{"compound": "CoIn", "space_group": "P6/mmm", "system": "(10-10) surface, 10.4 Å film", "method": "DFT-r2SCAN", "net magnetic moment μ [μ_B/atom]": 0.8}
{"compound": "Pd8ZnIn2", "space_group": "C2/m", "method": "DFT-HSE06", "calculated bandgap energy [eV]": 0.0}
{"compound": "Ni2PtSi3", "space_group": "R3m", "system": "(11-20) facet, film thickness 3.7 Å", "method": "DFT-HSE06", "calculated bandgap energy [eV]": 0.0}
{"compound": "La2AgCu", "space_group": "Pmn21", "system": "Au substituting for Ag, 1 in 8", "method": "DFT-r2SCAN", "unit cell dimension a [Å]": 4.792, "lattice constant b [Å]": 7.702, "lattice parameter c [Å]": 5.804, "average nearest-neighbor distance at the 9-coordinate dopant site [Å]": 3.095, "relative change in mean atomic volume [%]": -0.175}
{"compound": "AuPtCa2", "space_group": "P4/mmm", "system": "Cu on the Au site, 1 of 8 replaced", "method": "PET-MAD-S 1.6 (machine-learned potential)", "substitutional energy [eV]": 1.6}
{"compound": "SnMgRbCs", "space_group": "Amm2", "system": "neutral vacant Mg site, 32-atom supercell, elemental reference states", "method": "DFT (LDA)", "remark": "doubtful: it includes the strain energy of another functional's geometry", "E_form [eV]": 1.6}
{"compound": "Ga4HgSb4Se", "space_group": "Cm", "system": "S on the Sb site (site 4 of 4), 1 of 12 replaced", "method": "DFT-HSE06", "calculated electronic gap between occupied and empty levels [eV]": 0.000}
{"compound": "NiPdCo6", "space_group": "P3m1", "system": "(11-20) facet, film thickness 5.0 Å", "method": "DFT-PBEsol", "density of states within about 0.2 eV of the Fermi energy [states/eV per atom]": 1.257, "highest spin moment of any atom [μ_B]": 1.998}